Boltzmann equation in r²SCAN gives Al₂CS [#122] a Wigner coherence term as a fraction of the total lattice thermal conductivity at 300 K (r2SCAN, Boltzmann transport) of 0.40 %, a ratio of maximum to minimum directional lattice thermal conductivity at 300 K from the Boltzmann transport equation with the r2SCAN functional of 1.12, a lattice thermal conductivity along the least conductive direction at 300 K (BTE, r2SCAN) of 62.20 W/(m·K), a mean phonon Γ/ω at 300 K (r2SCAN BTE) of 0.29 % and an avg. lattice thermal conductivity (LTC) at 300 K with the r2SCAN meta-GGA of 64.6 W/(m·K).